[rev-vdW-DF2] reaction Ru(dmpd)2(g) + 14 O2(g) → Ru(s) + 14 CO2(g) + 11 H2(g), dmpd: 2,4-dimethylpentadienyl (remark: this method missed its lab check, putting depositions too far uphill): electronic reaction energy = -54.18 eV, reaction free energy with each gas at 1 bar (200 °C) = -61.34 eV, reaction free energy with each gas at 1 bar (300 °C) = -62.49 eV, reaction free energy with each gas at 1 bar (400 °C) = -63.68 eV
[r²SCAN+rVV10//rev-vdW-DF2] the reaction Mo(C6H6)2(g) + 9 CH3OH(g) → Mo(s) + 9 CO(g) + 12 CH4(g) (remark: this method missed its lab check, putting depositions too far uphill): electronic reaction energy = 0.11 eV, reaction free energy with each gas at 1 bar (200 °C) = -8.57 eV, reaction free energy with each gas at 1 bar (300 °C) = -10.13 eV, reaction free energy with each gas at 1 bar (400 °C) = -11.67 eV
[rev-vdW-DF2] reaction Rh(acac)3(g) + 3 AlH3(N(CH3)3)(g) → Rh(s) + 3 AlH2(acac)(g) + 3 N(CH3)3(g) + 3/2 H2(g), acac: acetylacetonate (remark: this method missed its lab check, putting depositions too far uphill): electronic reaction energy = -3.96 eV, reaction free energy with each gas at 1 bar (200 °C) = -6.75 eV, reaction free energy with each gas at 1 bar (300 °C) = -7.27 eV, reaction free energy with each gas at 1 bar (400 °C) = -7.80 eV